Computed values

DFT (r2SCAN) run on fcc copper (111) junction containing 3 fluorine atoms per square nanometre at the interface, aligned leads with parallel close-packed rows, layers given bottom to top (remark: an idealized interface) finished: Bader charge of interlayer F, averaged over atoms = -0.74 e, minimum F–Cu separation = 2.11 Å
transition-state theory on r²SCAN+rVV10 run on pristine W(110), bis(cyclopentadienyl)dihydridomolybdenum adsorbed on a full inhibitor layer of (dimethylamino)trimethylsilane (bound by SiMe3(NMe2) → SiC5H14N* + ½ H2; 2.0 per nm²), less one molecule per cell,, surface cell area 1.48 nm² (remark: not checked against measurements; with estimated vibrations) finished: activation energy for molecular desorption from the Arrhenius equation at 250 °C = 4.59 eV, log10 of the prefactor of molecular desorption in s⁻¹ at 250 °C = 17.9, lg(k_des/s⁻¹), molecular desorption, T = 150 °C = -36.7, lg(k_des/s⁻¹), molecular desorption, T = 250 °C = -26.3, lg(k_des/s⁻¹), molecular desorption, T = 350 °C = -19.2